Simulation summary

aluminium nitride (AlN), Zr at the Al position (Zr_Al), defects of charge +1 at 1×10²⁰ cm⁻³, no scattering by free electrons or holes, mean over crystal directions by HSE06 (partly with r2SCAN force constants) + T-matrix and Boltzmann transport (remark: the same calculation in r2SCAN missed its lab check on dopants that give free carriers; the defect's scattering is probably a little low) → lattice thermal conductivity at 300 K (with only the defect's force-constant change) 214 W/(m K)
pristine TiN(100), reaction [CH3S]* + MoCl5 → Cl* + [CH3S]MoCl4 at a full inhibitor layer of methanethiol (bound by MeSH → CH3S* + ½ H2; 6.2 per nm²), at a gas pressure of 10 Pa, in a 1.78 nm² simulation cell by transition-state theory on optB88-vdW//r2SCAN+rVV10 (remark: not checked against measurements; from a constrained structure, not a true saddle; its electronic state is in doubt; other bonds change too; the adsorbed precursor is ionized, so this holds only at about one per cell; with estimated vibrations) → log10 of the net rate per site in s⁻¹, ignoring competing reactions (250 °C) 0.4, log10 of the net rate per site in s⁻¹, ignoring competing reactions (400 °C) 0.0, log10 of the net rate per site in s⁻¹, ignoring competing reactions (550 °C) -0.3
isolated Ir(ads) on biaxially strained Rh(111) (ε = −1.5%, compressive) by transition-state theory on RPBE with PBEsol's prefactor (remark: not checked against measurements; functionals disagree on its spin) → rate per path of hopping in the easiest direction (25 °C) 9.8e+08 s⁻¹, rate per path of hopping in the easiest direction (100 °C) 4.4e+09 s⁻¹, rate per path of hopping in the easiest direction (250 °C) 2.5e+10 s⁻¹, rate per path of hopping in the easiest direction (400 °C) 6.4e+10 s⁻¹
Al on Ga's site with added F near the interface of amorphous SiO2 on amorphous InGaZnO4 (model 2), distance from interface 1 into the amorphous InGaZnO4: 6.4 Å by HSE06 (remark: one site in one model; the glass itself may hold the carrier; includes a wider rearrangement of the stack; an unsure charge correction; its depth differs with its charge; this method missed its lab check) → transition level above valence band of amorphous InGaZnO4 (+3/+2) 0.25 eV
gaseous In(iPr-fmd)2, name: bis(N,N'-diisopropylformamidinato)indium by ωB97M-V//ωB97X-D3(BJ) → In 5p share of the orbital emptied by vertical ionization 34 %, In 5s share of the orbital emptied by vertical ionization 34 %, N 2p share of the orbital emptied by vertical ionization 18 %, H 1s share of the orbital emptied by vertical ionization 4 %, root-mean-square radius of the orbital emptied by vertical ionization 2.1 Å
aqueous SiF3-OSi(OH)3 + HCl reaction (Si–O cleavage, SiO2 cluster model), associative route in 1 M pre-associated etchant with 3 extra explicit solvent waters by ωB97M-V/C-PCM//B3LYP-D4 (remark: this method missed its lab check) → Gibbs energy barrier at 25 °C (largest rise from the reactants or any minimum reached first) 78.6 kJ/mol, log10 of the Eyring rate per bond in s⁻¹ (25 °C, 1 mol/L of preassociated etchant) -1.0
amorphous SiO2 with 4.1 OH per nm², reaction [CH3O3S]* + HfCl4 → Cl* + [CH3O3S]HfCl3 at a full inhibitor layer of methanesulfonic acid (bound by MeSO3H + OH* → CH3SO3* + H2O; 3.4 per nm²), less one molecule per cell,, 1.45 nm² cell by HSE06-D3(BJ)//r2SCAN+rVV10 (remark: not checked against measurements; an unconfirmed saddle; one patch of a glass that a learned potential made; the slab has a lower form) → transition-state energy (relative to the separated reactants) -0.14 eV, activation barrier (from the adsorbed state) 1.12 eV
adsorbed Fe cluster of size n = 2 on W(110), lowest-energy flat-lying configuration by r2SCAN+rVV10 → shortest Fe-Fe distance within the cluster 2.62 Å, shortest distance to a surface W atom 2.42 Å, net Bader charge on the cluster -0.04 e, net Hirshfeld spin moment on the cluster 6.0 μB, adhesion energy against the free cluster frozen in this shape (positive if bound) 7.67 eV
Rh2Ta (Pnma), geometry optimized at the r²SCAN level, axis convention b < a < c by LAK → ballistic conductance per area (across the (001) plane) 0.372 ×10¹⁵ S/m², ballistic conductance per area (across the (100) plane) 0.250 ×10¹⁵ S/m², ballistic conductance per area (across the (010) plane) 0.299 ×10¹⁵ S/m², ballistic conductance per area (across the (110) plane) 0.276 ×10¹⁵ S/m², ballistic conductance per area (across the (101) plane) 0.286 ×10¹⁵ S/m², ballistic conductance per area (across the (011) plane) 0.310 ×10¹⁵ S/m²
YCuSi (P63/mmc), r2SCAN structure by HSE06 + Boltzmann transport with a constant mean free path (remark: not checked against measurements) → transverse orbital magnetoresistance Δρ/ρ (averaged over three axes, with field times mean free path at 100 T nm) 1.8 %, transverse orbital magnetoresistance Δρ/ρ (averaged over three axes, with field times mean free path at 1000 T nm) 69 %, longitudinal orbital magnetoresistance Δρ/ρ (averaged over three axes, with field times mean free path at 100 T nm) 0.31 %, longitudinal orbital magnetoresistance Δρ/ρ (averaged over three axes, with field times mean free path at 1000 T nm) 6.3 %
elementary step CH3CH2CH2CH2* + * → CH3CH2CHCH2* + H* on Mo(110) by rev-vdW-DF2 → C-H distance in the transition state (breaking bond) 1.62 Å, magnitude of the transition state's imaginary frequency (rigid slab) 873 cm-1, net Bader charge on the adsorbate in the transition state -0.66 e, zero-point correction to the forward barrier -0.14 eV
an extra Zn atom in amorphous Al2O3, charge +1, mean over cells' lowest sites by r2SCAN (remark: this method missed its lab check; a learned potential made the glass) → distance from Zn to its nearest atom 2.01 Å
bare NiSi(010), in the setting Pnma, whose b is the shortest axis, reaction aniline → C6H6N* + H* (by C-H scission), 1.13 nm² cell by optB88-vdW//r2SCAN+rVV10 (remark: r2SCAN+rVV10 missed its lab check on barriers; the slab has a lower form) → activation barrier (from the adsorbed state) 1.19 eV, transition-state energy (relative to the separated reactants) -0.63 eV
wurtzite GaN (P63mc), interstitial Fe, charge +1, spin 3/2, about C3v symmetry, nucleus: Ga with 4 N at 1.92 to 2.01 Å and 1 Fe at 2.53 Å, 2.53 Å from the atom with the most spin, mean of 3 alike by PBEsol on HSE06 geometries (remark: the sign means little, as η is near 1) → quadrupole coupling eQVzz/h of ⁶⁹Ga -17.7 MHz
reaction Mo((CH3)3CNH)((CH3)3CN)(NH)* → Mo((CH3)3CN)(NH)* + (CH3)3CNH* on Mo/N-terminated β-Mo2N(001) by r2SCAN+rVV10//rev-vdW-DF2 (remark: the same calculation in rev-vdW-DF2 missed its lab check; the program warned about an electronic state) → activation barrier from the adsorbed reactant 0.50 eV
gas-phase oxygen atom transfer reaction RhCl(PF3) + N2O → RhOCl(PF3) + N2 by transition-state theory with Eckart tunneling on PBE0-D3(BJ)//ωB97X-D3(BJ) (remark: the same calculation in ωB97M-V missed its lab check on rates) → log10 of the rate constant in cm³ molecule⁻¹ s⁻¹ (100 °C, high-pressure limit) -23.2, log10 of the rate constant in cm³ molecule⁻¹ s⁻¹ (200 °C, high-pressure limit) -21.2, log10 of the rate constant in cm³ molecule⁻¹ s⁻¹ (300 °C, high-pressure limit) -19.8, log10 of the rate constant in cm³ molecule⁻¹ s⁻¹ (400 °C, high-pressure limit) -18.8
monoclinic P21/c HfO2 co-doped with La (3.12%) and Nb (3.12%) on the cation sublattice, fully relaxed, single Hf30LaNbO64 SQS by r2SCAN+rVV10 (remark: not checked against measurements) → energy relative to the polar Pca21 phase -34.0 meV per formula unit
aqueous Si(NH2)3-NHBH2 + HF reaction (Si–N cleavage, SiBN cluster model), 3 extra explicit H2O, [etchant] = 1 M, associative pathway by r2SCAN-D4/SMD//B3LYP-D4 (remark: this method missed its lab check; the change with temperature is unreliable; probably overstates the barrier, as another protonated group would leave first; ωB97M-V's Si-N barriers are far below those from measured etch rates) → log10 of the Eyring rate per bond in s⁻¹ (80 °C, 1 mol/L of etchant) -0.1
amorphous oxide with a metal composition of In:Ga:Zn = 2:2:1, O atom (bonded to 2 In, 1 Ga and 1 Zn at 1.90 to 2.63 Å), melt-quench model no. 6, without defects by r2SCAN with semicore states (remark: such values missed their lab check; a learned potential made the glass) → quadrupole coupling C_Q of ¹⁷O 4.16 MHz
beta-Si3N4 (P63/m), Be migration by the interstitial mechanism, path: the lowest for long-range travel along one line, charge +2 by r2SCAN (remark: a rival form or path lies close; not checked against measurements) → lowest principal value of the saddle's elastic dipole less the ground state's orientation average (positive if it expands the crystal) -9.3 eV, middle principal value of the saddle's elastic dipole less the ground state's orientation average (positive if it expands the crystal) -8.7 eV, highest principal value of the saddle's elastic dipole less the ground state's orientation average (positive if it expands the crystal) 0.1 eV
gaseous CoCl2(py), name: dichloro(pyridine)cobalt by binary-encounter-Bethe (BEB) theory on Hartree-Fock orbitals with an ωB97M-V threshold (remark: not checked against measurements; its ionization threshold is unsure; Hartree-Fock's electronic state may differ from DFT's) → total electron-impact ionization cross section at 70 eV 19.9 Å², total electron-impact ionization cross section at 100 eV 19.6 Å², total electron-impact ionization cross section at 200 eV 16.0 Å², total electron-impact ionization cross section at 500 eV 9.67 Å², total electron-impact ionization cross section at 1000 eV 5.96 Å²
(10-10) surface of α (corundum, R-3c) Al2O3, with water at a chemical potential of -1.5 eV from a free molecule's energy at 0 K, lowest termination found by r2SCAN+rVV10 (remark: not checked against measurements) → water coverage 9.7 H2O per nm²
a shorted capacitor of tetragonal (P4mm) BaTiO3 (001) between SrO-ended SrRuO3(001) electrodes, 17 cation planes thick, ending in TiO2, at -1% biaxial strain, cubic perovskite SrRuO3 strained to fit the film, abrupt single-domain model by r2SCAN+rVV10 (remark: not checked against measurements; sensitive to spin; a band edge is near the Fermi level in r2SCAN+rVV10, so carriers may spill into the film) → out-of-plane electric field in the film (negative if it opposes the polarization) -3.1 MV/cm
gaseous SiFCl2Br⁺, doublet, cation of: bromodichlorofluorosilane by ωB97X-D3(BJ) → Hirshfeld spin population on the F atom 0.00, lowest Hirshfeld spin population on one Cl atom 0.00, highest Hirshfeld spin population on one Cl atom 0.28, Hirshfeld spin population on the Br atom 0.71
gas-phase reaction SiH3(NMe2) + H2O → SiH3(OH) + HNMe2 by ωB97M(2)//PBE0-D3(BJ) (remark: not checked against measurements) → reaction enthalpy at 298 K -34.2 kJ/mol
the reaction Al(C2H5)3F* → Al(C2H5)3* + F* on Al-terminated Al3Ta(110) by harmonic transition-state theory on RPBE//rev-vdW-DF2 (remark: only an estimate, as no saddle converged) → log10 of the forward rate constant in s⁻¹ (200 °C) 4.1, log10 of the forward rate constant in s⁻¹ (300 °C) 5.7, log10 of the forward rate constant in s⁻¹ (400 °C) 6.8, log10 of the backward rate constant in s⁻¹ (300 °C, per site at unit coverages) 10.8
gas-phase ion-pair formation e⁻ + AuMe(C2H4) → AuMe⁻ + C2H4⁺ + e⁻ by PBE0-D3(BJ)//ωB97X-D3(BJ) (remark: not checked against measurements) → thermochemical threshold energy at 0 K 10.85 eV
3C-carborundum, Se at the C position (Se_C), q = +2, no scattering by free electrons or holes by PBEsol (partly with r2SCAN force constants) + T-matrix and Boltzmann transport (remark: the same calculation in r2SCAN missed its lab check on dopants that give free carriers; the defect's scattering is probably a little low; may not be converged in the phonon mesh; rough, as it's largely extrapolated to long waves) → lattice thermal conductivity at 300 K (1e21 defects/cm³) 71.8 W/(m K)
hydrogen-passivated silicon (110) surface outside the reaction site, reaction Br* + H* → HBr(g) (recombinative desorption) at two bonded surface atoms (Si-Br and Ge-H), cell cross-section 1.25 nm² parallel to the surface by transition-state theory on r2SCAN+rVV10 (remark: this method missed its lab check on barriers; the products lie above the transition state) → log10 of the rate constant of crossing the barrier in s⁻¹ (400 °C) -4.1, log10 of the rate constant of crossing the barrier in s⁻¹ (600 °C) -0.1, log10 of the rate constant of crossing the barrier in s⁻¹ (800 °C) 2.5, log10 of the rate constant of crossing the barrier in s⁻¹ (1000 °C) 4.3
magnesium monoxide (MgO), Cu at the Mg position (Cu_Mg), most stable geometry for each charge state by HSE06 (remark: not checked against measurements) → relaxation volume (charge 0) 0.4 Å³
m-hafnium(IV) oxide, H interstitial paired with a vacancy on the O sublattice (H_i–V_O), charge +1, on the O site with 3 Hf at 2.04 to 2.14 Å, atom: O with 4 Hf at 2.13 to 2.30 Å, 2.4 Å from the defect by PBEsol ΔSCF on r2SCAN geometries (remark: such values missed their lab check; the H fills the vacancy) → core-level O 1s binding-energy shift (relative to the same site in the perfect crystal) 0.43 eV, core-level O 1s binding-energy shift (relative to the mean over O's sites in the perfect crystal) 0.66 eV
a shorted capacitor of tetragonal (P4mm) PbTiO3 (001) between RuO2-ended SrRuO3(001) electrodes, 17 cation planes thick, ending in PbO, cubic perovskite SrRuO3 strained to fit the film, abrupt single-domain model, with Ba in place of all the outermost cations at its top interface, polarized away from the top interface by PBEsol on r2SCAN+rVV10 geometries (remark: the same calculation in HSE06 missed its lab check; sensitive to spin; a band edge is near the Fermi level in r2SCAN+rVV10, so carriers may spill into the film) → electron barrier (interface that the polarization points away from) 1.25 eV, electron barrier (interface that the polarization points toward) -0.06 eV, hole barrier (interface that the polarization points away from) 0.37 eV, hole barrier (interface that the polarization points toward) 1.68 eV